{"formula": "RaCuScS3", "sg": "Cmcm, #63", "xc": "r2SCAN", "electric field gradient Vzz at Sc [×10²¹ V/m²]": 1.02, "asymmetry parameter of the electric field gradient at Sc": 0.37, "size of the Sc NMR quadrupolar coupling CQ [MHz]": 5.41, "highest zero-field quadrupole resonance frequency of the Sc nuclei [MHz]": 1.14}
{"formula": "Mg4In2Bi", "sg": "Cmcm, #63", "xc": "r2SCAN", "electric field gradient Vzz at In [×10²¹ V/m²]": -13.1, "asymmetry parameter of the electric field gradient at In": 0.69, "size of the In NMR quadrupolar coupling CQ [MHz]": 244, "highest zero-field quadrupole resonance frequency of the In nuclei [MHz]": 39.0, "electric field gradient Vzz at Bi [×10²¹ V/m²]": 47.8, "asymmetry parameter of the electric field gradient at Bi": 0.05}
{"formula": "C18H12N2O2Pt", "sg": "P21/c", "xc": "r²SCAN+rVV10", "electric field gradient Vzz at N [×10²¹ V/m²]": -3.56, "asymmetry parameter of the electric field gradient at N": 0.06, "size of the N NMR quadrupolar coupling CQ [MHz]": 1.76, "highest zero-field quadrupole resonance frequency of the N nuclei [MHz]": 1.34, "electric field gradient Vzz at O [×10²¹ V/m²]": 12.9, "asymmetry parameter of the electric field gradient at O": 0.28}
{"formula": "Zr2Ni6Ga", "sg": "P-3m1, #164", "xc": "r2SCAN", "electric field gradient Vzz at Zr [×10²¹ V/m²]": 0.71, "asymmetry parameter of the electric field gradient at Zr": 0.00, "size of the Zr NMR quadrupolar coupling CQ [MHz]": 3.01, "highest zero-field quadrupole resonance frequency of the Zr nuclei [MHz]": 0.902, "electric field gradient Vzz at Ni [×10²¹ V/m²]": 2.57, "asymmetry parameter of the electric field gradient at Ni": 0.78}
{"formula": "Sc2TiSnN", "sg": "P4/mmm", "xc": "r2SCAN", "electric field gradient Vzz at Sc [×10²¹ V/m²]": -6.32, "asymmetry parameter of the electric field gradient at Sc": 0.21, "size of the Sc NMR quadrupolar coupling CQ [MHz]": 33.6, "highest zero-field quadrupole resonance frequency of the Sc nuclei [MHz]": 7.17, "electric field gradient Vzz at Ti [×10²¹ V/m²]": -11.0, "asymmetry parameter of the electric field gradient at Ti": 0.00}
{"formula": "Y6AgAl3", "sg": "P2_1/m, #11", "xc": "r2SCAN", "electric field gradient Vzz at Ag [×10²¹ V/m²]": 1.73, "asymmetry parameter of the electric field gradient at Ag": 0.60}
{"formula": "Ba3NI3", "sg": "C2/m", "xc": "r²SCAN+rVV10", "electric field gradient Vzz at N [×10²¹ V/m²]": 1.50, "asymmetry parameter of the electric field gradient at N": 0.18, "size of the N NMR quadrupolar coupling CQ [MHz]": 0.741, "highest zero-field quadrupole resonance frequency of the N nuclei [MHz]": 0.588}
{"formula": "Y4PdTe2Se", "sg": "P2/m, #10", "xc": "r²SCAN+rVV10", "electric field gradient Vzz at Se [×10²¹ V/m²]": -1.50, "asymmetry parameter of the electric field gradient at Se": 0.13}